Simulation summary

According to a mean-field microkinetic model on rev-vdW-DF2 (worse than guessing on published processes), thermal atomic layer deposition of Rh on Rh(111) from RhH(PF3)4 and O2, with RhH(PF3)4 dosed first (doses: 10 Pa for 2 s then 100 Pa for 10 s, with 5 s purges) (remark: this model missed its lab check; no growth of Rh, with solid RhO2 favoured; that may be false, as this functional puts deposition too far uphill; the precursor alone deposits more if its residues can form a compound; not yet steady) has a net Rh growth per cycle (200 °C) of 0.12 atoms/nm².